Simulation summary

According to rev-vdW-DF2, the CH$_3$N(CH)CH$_2$CN(CH$_2$)CH$_3$/Co(0001) adsorption system has a closest C(ads)–Co(surf) contact of 1.88 Å, a closest H(ads)–Co(surf) contact of 1.77 Å, a closest N(ads)–Co(surf) contact of 2.00 Å, a C–H bond length in the adsorbate of 1.18 Å, a maximum C-N bond length within the adsorbate of 1.47 Å and a r(C–C) within the adsorbate of 1.52 Å.

At the transition-state theory on r2SCAN+rVV10 level, one triplet O2 molecule in HfSiO$_4$ in non-crystalline form (bottleneck site of one cell, centred 1.89 Å from the nearest atom of the original gas-free glass, encircled by 1 Hf, 5 Si and 6 O ring atoms, nearest contact oxygen to oxygen at 2.37 Å) (remark: not checked against measurements; a learned potential made the glass; the search can miss sites where the gas takes an electron or reacts; uncertain by an order of magnitude or more; a real film may be far more permeable) shows a log10(P in mol/m/s/Pa) for the given cell, dilute-gas regime, 25 °C of -38.3, a log10(P in mol/m/s/Pa) for the given cell, dilute-gas regime, 200 °C of -29.9, a log10(P in mol/m/s/Pa) for the given cell, dilute-gas regime, 400 °C of -25.5 and a log10(P in mol/m/s/Pa) for the given cell, dilute-gas regime, 900 °C of -21.0.

At the r2SCAN+rVV10 level, the etch step (*CH2)(*O)2SiF + HF(g) + H2O(g) → (*CH2)(*O)SiF2 + *OH + H2O(g) (HF breaking the Si-O back bond, with H2O as the proton's relay; CH2 in place of one of the site's O neighbours) on α-cristobalite SiO2(101) with 4.9 single silanols per nm² (1.63 nm² cell) (remark: charges from the smooth valence density) shows a Bader charge on the reacting Si in the TS of 3.16 e and a Bader charge on the reacting F in the TS of -0.85 e.

According to ωB97X-D3(BJ), the activated complex in the gas-phase reaction between SiCl(CH$_3$)$_3$ and Si(NH$_2$)(OSiH$_3$)$_3$ yielding Si(CH$_3$)$_3$(NH$_2$) and SiCl(OSiH$_3$)$_3$ (singlet path, step 2 of 2; second reactant: a molecular model of an amino group on oxide; surface modeled: silicon oxynitride) has a Si-Cl bond distance (bond that forms during the reaction) of 2.70 Å and a Si–Cl Mayer BO (bond made in the reaction) of 0.38.

At the HSE06 ΔSCF on r2SCAN+rVV10 geometries level, a Cl atom (in Cl2HHfO; bonded to Hf; accepting an H bond from O; Cl-Hf 2.43 Å) of the adsorbed product of the step O-HfCl3* + H2O → O-HfCl2(OH)* + HCl (earlier: HfCl4 binds at O-H and loses Cl as HCl) on hydroxyl-terminated α-Al$_2$O$_3$(0001) at a bridging OH coverage of 15.3 nm⁻² (θ = 0.73 nm⁻²) (remark: its lab check passed, but had no case like this; the product may have lower forms) shows a BE(Cl 2p3/2) relative to E$_{vac}$ of the surface prior to adsorption (single-line experimental calibration) of 203.03 eV.

At the transition-state theory on ωB97M(2)//PBE0-D3(BJ) level, the gas-phase reaction InMe2(iBu) → InHMe2 + Me2C=CH2 (remark: not checked against measurements) shows a log10 of the HPL rate constant k∞ in s⁻¹ at 200 °C of -2.6, a log10 of the HPL rate constant k∞ in s⁻¹ at 300 °C of 0.1 and a log10 of the HPL rate constant k∞ in s⁻¹ at 400 °C of 2.0.

According to r2SCAN-D4//ωB97X-D3(BJ), the gas-phase dissociative electron attachment e⁻ + SbFCl → SbF⁻ + Cl (remark: not checked against measurements) has a thermodynamic threshold (T = 0 K) of 2.16 eV.

According to HSE06-D3//r2SCAN+rVV10, HF on Si(110) whose top Si atoms each carry one H (undissociated, 0.80 molecules/nm²) (remark: not checked against measurements) has an adsorption energy (negative if bound) of -0.13 eV.

According to PBEsol on HSE06 geometries, gallium-site iron (FeGa) in GaN (charge -1, spin 2, about Cs symmetry, nucleus: N with 3 Ga at 1.90 to 1.91 Å and 1 Fe at 2.06 Å, 2.06 Å from the atom with the most spin) (remark: not a gapped ground state in this method) has an isotropic part of the nitrogen-14 hyperfine tensor of 3.19 MHz, an axial part b of the ¹⁴N hyperfine interaction (A∥ = a$_{iso}$ + 2b) of 0.69 MHz, a C$_Q$(¹⁴N) of -1.11 MHz and a ∫(ρ↑ − ρ↓) dV over the atom's Voronoi cell of 0.090 electrons.

According to B3LYP-D4/C-PCM, the first transition state in the aqueous cleavage of the Ga-O bond of Ga(OH)2(H2O)-OZn(OH)(H2O)2 (a cluster model of an oxide of In, Ga, Zn or Sn, such as IGZO or ITO) by HF2⁻ (3 further explicit waters, etchant at 1 mol/L, a path on which the metal first binds the new group; at this point: Ga-F forms) has a Ga–O(leaving group) distance of 1.904 Å, a magnitude of the imaginary vibrational frequency of 91 cm⁻¹, a length of the forming Ga–F bond of 2.592 Å and an angle of the bond being formed to the leaving-group bond of 80 deg.

At the transition-state theory on ωB97M-V//r2SCAN+rVV10 level, the reaction OH* + aniline → NHPh* + H2O on hydroxylated wz-ZnO(0001) slab with a bridging OH surface density of 5.6 nm⁻² (1.08 nm² slab cell, gas phase at 10 Pa) (remark: r2SCAN+rVV10 missed its lab check on sticking probabilities; includes a rearrangement of the surface; no saddle was found; the polar slab has an unscreened field) shows a log10 of the net turnover frequency in s⁻¹ at 150 °C, neglecting competing reactions of 1.5, a log10 of the net turnover frequency in s⁻¹ at 250 °C, neglecting competing reactions of 4.1, a log10 of the net turnover frequency in s⁻¹ at 350 °C, neglecting competing reactions of 4.2 and a log10 of the net turnover frequency in s⁻¹ at 450 °C, neglecting competing reactions of 4.1.

According to CCSD(T)//PBE0-D3(BJ), the gas-phase reaction Al(MeCp)I2 → AlI2 + MeCp (remark: not checked against measurements) has a 298 K enthalpy of reaction of 320.8 kJ mol⁻¹.

At the rev-vdW-DF2//r2SCAN+rVV10 level, the reaction [C4H7O2]* + HfCl4 → Cl* + [C4H7O2]HfCl3 at a full inhibitor layer of butanoic acid (bound by nPrCOOH + NH2* → C4H7O2* + NH3; 4.3 per nm²), less one molecule per cell, on amorphous Si$_3$N$_4$ with surface densities of 4.3 NH$_2$ and 4.3 NH per nm² (1.16 nm² supercell) (remark: not checked against measurements; its edge-sharing tetrahedra may be unusually reactive; one patch of a glass that a learned potential made; the slab has a lower form) shows an adsorbed-product state energy with respect to the isolated reactants of -0.68 eV and an E(separated products) − E(separated reactants) of 0.29 eV.

According to ωB97M-V//ωB97X-D3(BJ), gaseous Mo(C4H6)(CO)4 (name: (butadiene)tetracarbonylmolybdenum) (remark: not checked against measurements; far from the other functionals) has an adiabatic ionisation potential (AIP) of 7.16 eV.

At the harmonic transition-state theory on rev-vdW-DF2 level, the step in which adsorbed TiBr$_4$ and adsorbed AlH$_2$ react to give adsorbed AlH$_2$Br and adsorbed TiBr$_3$ on Al-terminated Al$_3$Ti(110) (remark: this method missed its lab check on barriers; the program warned about an electronic state) shows a lg(k$_f$/s⁻¹) at 200 °C, site-normalised, unit coverages of 10.4, a lg(k$_f$/s⁻¹) at 300 °C, site-normalised, unit coverages of 10.8, a lg(k$_f$/s⁻¹) at 400 °C, site-normalised, unit coverages of 11.1 and a 300 °C reverse rate constant per site at unit coverages, log10(k/s⁻¹) of 10.2.

According to B2GP-PLYP-D3(BJ)//ωB97X-D3(BJ), gaseous MoI3 (name: molybdenum triiodide) (remark: not checked against measurements; probably a little low, as the bonds to iodine come out too short) has a vertical electron affinity of 2.26 eV and a vertical electron detachment energy of the anion of 3.09 eV.

At the transition-state theory on r2SCAN+rVV10 level, the reaction [C6H4N3]H* + Hf(NMe2)4 → [C6H4N3]Hf(NMe2)3* + HNMe2 (Hf(NMe2)4 = tetrakis(dimethylamido)hafnium) at a full inhibitor layer of benzotriazole (bound by benzotriazole → C6H5N3*; 2.0 per nm²) on bare (110) face of tungsten (1.48 nm² slab cell, gas phase at 10 Pa) (remark: not checked against measurements; with estimated vibrations) shows a decadic logarithm of the rate constant for release of the gaseous product from the surface in s⁻¹ at 250 °C of 11.1 and a log10 γ (γ = reaction probability per collision) at 250 °C of -1.9.

According to B3LYP-D4/C-PCM, the first transition state encountered when HF and H$_3$O⁺ jointly cleave the Ti-O bond of Ti(OH)$_3$-OTi(OH)$_3$ (a cluster representing TiO$_2$) in aqueous solution (3 further explicit waters, etchant at 1 mol/L, its parts already together, a path on which the metal first binds the new group; at this point: Ti-F forms and H transfer) has a Ti–O(leaving group) distance of 1.838 Å, a magnitude of the imaginary vibrational frequency of 85 cm⁻¹, a length of the forming Ti–F bond of 2.733 Å and an angle of the bond being formed to the leaving-group bond of 76 deg.

According to LAK on r2SCAN geometries, a Zn atom (bonded to 4 O at 1.95 to 2.02 Å) in underdense amorphous InGaZnO$_4$ of density 4.75 g/cm³ (quenched structure 6, no defects) (remark: such values missed their lab check; a learned potential made the glass) has a nuclear quadrupole coupling constant C_Q of ⁶⁷Zn of -11.6 MHz.

At the PBEsol + Boltzmann transport with a constant relaxation time level, In$_5$Hf$_2$ in #127 (relaxed using the r2SCAN functional) (remark: the same calculation in r2SCAN missed its lab check on Hall coefficients for a constant mean free path; so anisotropic that a polycrystal's value can lie far from the mean) shows an ordinary Hall coefficient R$_0$ at 295 K in a weak field parallel to a (negative for electron-like carriers) of 6.84 ×10⁻¹⁰ m³/C, a R$_H$ (ordinary, B → 0, B ∥ c, T = 295 K, negative if electron-like) of 3.83 ×10⁻¹⁰ m³/C and an ordinary ⟨R$_H$⟩ (295 K, B → 0, orientation average) of 5.84 ×10⁻¹⁰ m³/C.

At the a collision-limit estimate on ωB97M-V//PBE0-D3(BJ) level, the gas-phase reaction Ti(NMe2) → Ti + NMe2 (remark: not checked against measurements; a ground state's spin is unsure) shows an upper limit of log10 k∞ (k∞ in s⁻¹) at 200 °C of -12.1, an upper limit of log10 k∞ (k∞ in s⁻¹) at 300 °C of -7.1 and an upper limit of log10 k∞ (k∞ in s⁻¹) at 400 °C of -3.5.

At the RPBE ΔSCF on r2SCAN+rVV10 geometries level, a C atom (bonded to 3 H and N) of intact adsorbed HNEtMe on bare (110) face of RuAl (θ = 1.00 nm⁻²) (remark: its lab check passed, but had no case like this) shows a binding energy of the C 1s photoemission line (zero at the Fermi level, calibrated using one measured line) of 285.75 eV.

At the r2SCAN+rVV10 level, a Si dangling bond (Si₂O back-bonds) near the interface of SiO$_2$ with Si$_{0.75}$Ge$_{0.25}$(001) strained to the Si lattice (0.7 Å into the Si0.75Ge0.25 from interface 2, total charge 0, reaction: Si• + H2 → Si-H + H) (remark: one path at one site in one model; the released atom ends up bonded, not free; the same calculation in HSE06 missed its lab check) shows a forward activation energy of 0.43 eV, a reverse reaction barrier of 0.47 eV and a reaction energy ΔE$_r$ (E$_{FS}$ − E$_{IS}$) of -0.04 eV.

At the GGA-PBEsol level, wurtzite AlN co-doped with Zn (8.33% of cation sites) and Hf (8.33% of cation sites) ((0001) film, biaxial strain ε = -3%, one quasi-random cation arrangement in an Al$_{40}$Zn$_4$Hf$_4$N$_{48}$ cell) (remark: the same calculation in r2SCAN+rVV10 missed its lab check) shows a kt² of 4.4 %.